First-principles data

Compound; Symmetry; Functional; Debye temperature from elastic wave velocities [K]
V3C; No. 63; PBEsol; 710.1
Ti4NiAg; Cmmm; HSE06; 412.4
Y6P3TeSe2; No. 12; PBEsol; 361.5
TiNi5; No. 65; PBEsol; 497.1